Computed values

According to rVV10, a Sb dopant on a S site (site 2 of 6) in PtS6SnZr (P3m1, No. 156) (1 in 24) (remark: doubtful) has a net spin moment of the cell of 0.262 μB and a largest spin moment on one atom of 0.065 μB.
At the vdW-DF3-opt1 level, a Nb2Ni(101) slab (I4/mcm, No. 140) (11.4 Å film) shows a density of states within about 0.2 eV of the Fermi level of 1.187 states/eV per atom.
At the EV93 level, a 2D sheet of I2PdSe6 (P-1, No. 2) (2 layers) shows an ionization energy of 5.27 eV.
According to r2SCAN, Sc substituting for Mo in Ba2NbMoO6 (Fm-3m) (1 in 4) (remark: doubtful: the average over energy may be far from the value at the Fermi level itself, and can even change the other way) has a density of states within about 0.4 eV of the Fermi level of 0.091 states/eV per atom and a spin polarisation near the Fermi level of 37.89 %.
According to r2SCAN, a Mg dopant on an In site in Cu2InPd3 (C2/m, No. 12) (1 in 6) has a density of states within about 0.4 eV of the Fermi level of 0.276 states/eV per atom.
At the HSE06 level, a neutral Al antisite on the Sb site (next to 2 Al and 2 In) in AlIn3Sb4 (C2, No. 5) (48-atom cell, from the pure elements) (remark: doubtful: it includes the strain energy of another functional's geometry) shows a formation energy of 2.38 eV.
According to BLYP, a S dopant on an O site (5-fold site) in Ba2LaNbO6 (C2/m, No. 12) (1 in 24) (remark: doubtful: it includes the strain energy of another functional's geometry) has a substitution energy of 3.11 eV.
At the r2SCAN level, AuRhGeSe4 (Imma) shows a formation energy of -0.33 eV/atom.
At the r2SCAN level, Ag3Mg (C2/m, No. 12) shows a lattice constant a of 5.854 Å, a lattice constant b of 5.854 Å and a lattice constant c of 8.646 Å.
At the MS-B86bl level, a neutral H interstitial in F6LiRu (P312, No. 149) (24-atom cell) shows a net spin moment of the cell of 8 μB and a largest spin moment on one atom of 2.101 μB.
According to optB88-vdW, an I5LiNa4(100) slab (Immm, No. 71) (8.9 Å film) has a calculated band gap of 3.48 eV.
At the r2SCAN level, a Na dopant on an In site in phi-AgIn2 (I4/mcm, No. 140) (1 in 16) shows a mean distance from the doped site to its 15 nearest neighbours of 3.387 Å and a change in volume per atom of 0.196 %.